Simulation summary

At the r2SCAN on r2SCAN+rVV10 geometries level, a (111) slab in vacuum with 5 cation layers cut from bulk rhombohedral HfO2 (space group R3) (indexed on a 5.1 × 5.1 × 5.1 Å cell, at +1.5% biaxial strain, bare, faces named by its polarization as cut) (remark: not checked against measurements) shows a relative energy of the identically strained bulk counterpart (unstrained monoclinic P21/c bulk taken as zero) of 215.0 meV per cation.
At the PBEsol on r2SCAN+rVV10 geometries level, an unsupported (011) nanosheet comprising 8 cationic layers of orthorhombic Pca21-ZrO2 (c as the polar axis, biaxial strain of +3%, no adsorbates, positive and negative faces defined by the unrelaxed slab's polarization) (remark: not checked against measurements) shows a relative energy of the identically strained bulk counterpart (unstrained monoclinic P21/c bulk taken as zero) of 121.8 meV per cation.
According to PBEsol on r2SCAN+rVV10 geometries, a free-standing Hf0.5Zr0.5O2 slab (parent phase: non-polar orthorhombic Pbcn, orientation: (100), cation layers: 6) (clean film at a biaxial strain of -3%, Hf planes alternating with Zr planes, indexed to a 4.9 × 5.7 × 5.2 Å bulk cell) (remark: not checked against measurements) has a relative energy of the identically strained bulk counterpart (unstrained monoclinic P21/c bulk taken as zero) of 168.6 meV per cation.